CuPt-ordered GaP0.5As0.5(11-20) surface, 6.0 Å film by DFT (PBE) → γ_surf 0.7 J m-2
RbGdSe2(11-20) surface [R-3m], 6.3 Å film by MACE-MPA-0 (machine-learned potential) → γ_surf 0.6 J m-2
HfPtGe2 [Pmn21], (100) surface, 3.9 Å film by DFT (PBEsol) (remark: doubtful: it includes the strain energy of another functional's geometry) → γ_surf 1.5 J m-2
monoclinic InGaO3(001) surface, 11.8 Å film by PBE+D3(BJ) (remark: doubtful: it includes the strain energy of another functional's geometry) → γ_surf 1.6 J m-2
TiVGe2Si2(110) surface [F222], 10.3 Å film by DFT (LDA) (remark: doubtful: it includes the strain energy of another functional's geometry) → γ_surf 2.3 J m-2
InGa4As5 [I-4], (100) surface, 9.1 Å film by DFT (LDA) (remark: doubtful: it includes the strain energy of another functional's geometry) → γ_surf 1.1 J m-2
MoN (molybdenum mononitride) [P63/mmc], (11-20) facet, 7.0 Å film by DFT (PBE) (remark: doubtful: it includes the strain energy of another functional's geometry) → γ_surf 2.4 J m-2
IrSbS(010) surface [Pmn21], 9.8 Å film by PET-OMat-S (machine-learned potential) → γ_surf 1.6 J m-2
InGa2Sb3(010) surface [Cm], 20.2 Å film by DFT (r2SCAN) → γ_surf 0.5 J m-2
YSc2InN4 [I-4m2], (100) surface, 11.5 Å film by PET-OMAD-S (machine-learned potential) → γ_surf 1.0 J m-2
B1 hafnium carbide(110) surface, 6.5 Å film by DFT (PBE) (remark: doubtful: it includes the strain energy of another functional's geometry) → γ_surf 3.6 J m-2 [experimental value: HfC (phase not stated): mean surface energy 2.13 J/m² (1723 K, multiphase equilibrium)]
TiWO4(100) surface [I-4m2], 3.9 Å film by r2SCAN+SOC (remark: doubtful: it includes the strain energy of another functional's geometry) → γ_surf 0.9 J m-2